We ran HSEsol on a (110)-oriented surface of iridium rhodium zinc silicide (IrRhZnSi) in F-43m (8.4 Å thick film) and found that its density of electronic states g(E) within roughly 0.2 eV on either side of the Fermi level is 0.340 states/eV per atom.

When a (10-10)-oriented surface of hafnium platinum phosphide (Hf6PtP2) in P-62m (12.7 Å thick film) is calculated with r2SCAN meta-GGA, the γ_surf is 1.71 J/m^2.

In the lab, Pb3O4 (red lead, P42/mbc) shows a band gap of 2.25 eV. We ran DD-PBE0 on lead oxide (Pb3O4) in Pbam and found that its calculated largest energy gap near the Fermi level is 2.076 eV and its calculated E_LUMO − E_HOMO is 2.076 eV.

When C substituting for N (site 1 of 8) in W5Cr3N8 in P3m1 (4.17% C) is calculated with HSE06 hybrid DFT, the density of electronic states g(E) within roughly 0.4 eV on either side of the Fermi level is 0.233 states/eV per atom, the spin polarization near E_F is 10.21 %, the total magnetization of the cell is 18.3 μ_B and the largest single-site spin moment (m_max) is 2.188 μ_B.

When a (11-20)-oriented surface of gold antimonide (AuSb) in R-3m (6.1 Å thick film) is calculated with r2SCAN meta-GGA, the γ_surf is 0.70 J/m^2.

When a copper substitutional on silver (12-fold site) in Sr-Pt-Ag compound Sr2Pt5Ag5 in Pmmm (site fraction 1/10) is calculated with SOGGA (remark: doubtful: it includes the strain energy of another functional's geometry), the substitution energy is -0.05 eV.

We ran r2SCAN meta-GGA on Ca substituting for Ba in Ba6HfO8 in Fm-3m (1 in 12) and found that its a is 10.69 angstrom, its avg. dopant–NN distance (6 neighbors) is 2.621 angstrom and its per-atom volume change ΔV/V_0 is -1.805 %.

When a (110)-oriented surface of barium scandium copper telluride (BaScCuTe3) in P2_1/m (7.6 Å thick film) is calculated with HSE06 hybrid DFT, the calculated energy band gap is 1.77 eV.